Simulation summary

We ran HSE06 hybrid DFT on copper-site germanium (Ge_Cu) in chalcopyrite copper indium telluride (site fraction 1/8) (remark: doubtful: it includes the strain energy of another functional's geometry) and found that its ΔE_sub is 2.6 eV.